{"formula": "UO2F2", "sg": "R-3m", "case": "sheet, 4 layers", "xc": "LDA+SOC", "ionisation energy [eV]": 8.8}
{"formula": "orthorhombic ordered Cs₀.₅K₀.₅C (010)", "sg": "No. 62", "case": "film thickness 11.7 Å", "xc": "GGA-PBEsol", "ionisation energy [eV]": 3.4}
{"formula": "Sn3GeS4Se4", "case": "neutral S-on-Se antisite (site 3 of 4) in a sheet, 36-atom cell", "xc": "HISS", "ionisation energy [eV]": 6.9}
{"formula": "monoclinic Ca₂O₅W (001)", "sg": "No. 5", "case": "film thickness 10.7 Å", "xc": "BLYP", "ionisation energy [eV]": 4.9}
{"formula": "HgZn4S2Te3", "sg": "Cm", "case": "(010) surface, 8.3 Å film", "xc": "vdW-DF3-opt1", "ionisation energy [eV]": 5.5}
{"formula": "Br₆Cs₂Mn", "case": "(111)-cut slab, thickness t ≈ 12 Å (ordered-cell indices), Tl substitution at the outermost Cs sites", "xc": "r²SCAN", "ionisation energy [eV]": 6.9}
{"formula": "Br₂Ti", "case": "substitutional vanadium impurity at the Ti site in a sheet, 25% V doping", "xc": "GGA-PBEsol", "remark": "doubtful: the cell's symmetry or starting geometry may have kept it from a lower structure", "ionisation energy [eV]": 4.1}
{"formula": "trigonal SiTe₃Y", "sg": "No. 162", "case": "two-dimensional (2D) nanosheet, layer number N = 1", "xc": "HSE06+D3", "ionisation energy [eV]": 6.2}
{"formula": "rhombohedral BGa₃InP₅ (112̄0)", "sg": "No. 160", "case": "film thickness 5.7 Å", "xc": "r²SCAN", "remark": "doubtful: the cells may differ in a second way, such as a distortion that only some of them made, so their differences needn't come from the stated change", "ionisation energy [eV]": 5.1}
{"formula": "monoclinic GdO₂ (010)", "sg": "No. 12", "case": "film thickness 7.8 Å", "xc": "r²SCAN", "ionisation energy [eV]": 4.3}
{"formula": "trigonal AsGa₂In₂P₃ (112̄0)", "sg": "No. 156", "case": "film thickness 10.1 Å", "xc": "r²SCAN", "ionisation energy [eV]": 5.3}
{"formula": "MgO₆Si₂Sn", "case": "neutral Mg on the Si site (MgSi) in a sheet, 30-atom supercell", "xc": "GGA-PBEsol", "remark": "doubtful", "ionisation energy [eV]": 4.5}
{"formula": "trigonal O₈SiSrV₂ (101̄0)", "sg": "No. 147", "case": "film thickness 9.2 Å", "xc": "optB86b-vdW", "ionisation energy [eV]": 8.5}
{"formula": "TiSn4S5Se5", "case": "neutral S-on-Se antisite (site 5 of 5) in a sheet, 30-atom cell", "xc": "HISS", "ionisation energy [eV]": 7.0}
{"formula": "trigonal Ca₂SnTe₃ (112̄0)", "sg": "No. 164", "case": "film thickness 11.1 Å", "xc": "DFT-LDA", "ionisation energy [eV]": 4.3}
{"formula": "AgCd2AlO4", "sg": "I-42m", "case": "(100) surface, 7.6 Å film", "xc": "r²SCAN", "ionisation energy [eV]": 6.8}
{"formula": "GeSb2Te4", "case": "sheet", "xc": "r²SCAN", "remark": "doubtful", "ionisation energy [eV]": 5.2}
{"formula": "ZnAlAsS", "sg": "R3m", "case": "(11-20) surface, 3.9 Å film", "xc": "r²SCAN+rVV10", "ionisation energy [eV]": 6.1}
{"formula": "orthorhombic Pb₃Se₅Sn₂ (010)", "sg": "No. 71", "case": "film thickness 9.1 Å", "xc": "r²SCAN", "ionisation energy [eV]": 4.4}
{"formula": "Sn3Ge2Si", "sg": "I-4m2", "case": "(100) surface, 4.3 Å film, hydrogen-capped", "xc": "HSE", "ionisation energy [eV]": 5.3}
{"formula": "tetragonal PbSe₂Sn (001)", "sg": "No. 129", "case": "film thickness 12.1 Å", "xc": "HSE", "ionisation energy [eV]": 4.0}
{"formula": "cubic Ba₂CaO₆Se (110)", "sg": "No. 225", "case": "film thickness 11.5 Å", "xc": "DFT-LDA", "ionisation energy [eV]": 5.3}
{"formula": "zinc-blende BePo (110)", "case": "film thickness 12.3 Å", "xc": "HISS+SOC", "ionisation energy [eV]": 4.6}
{"formula": "As₂Cs₂Ga₂O", "case": "(110)-cut slab, thickness t ≈ 8 Å (ordered-cell indices), Rb substitution at the outermost Cs sites", "xc": "DFT-LDA", "ionisation energy [eV]": 3.5}